Simulation summary

AgScV2O6 [P4/mmm]
functional: DFT-PBE
remark: doubtful
maximum local spin moment: 0.861 μ_B